{"compound": "half-Heusler LuPtBi(1 1 0) slab", "space_group": "F-43m", "system": "d_slab = 9.2 Å", "method": "PET-OMat-S (machine-learned potential)", "surface energy [J/m2]": 0.93}
{"compound": "chalcopyrite CuGaS2", "space_group": "I-42d", "method": "r²SCAN", "highest zone-centre vibration of the computed cell [cm⁻¹]": 360.7}
{"compound": "AuCu3Sn4", "space_group": "P-3m1", "system": "(10-10) surface, 11.0 Å film", "method": "PBEsol", "theoretical band gap [eV]": 0.00}
{"compound": "SnGeO4(0 1 0) slab", "space_group": "Cmmm", "system": "d_slab = 6.6 Å", "method": "LDA", "electron affinity [eV]": 6.70}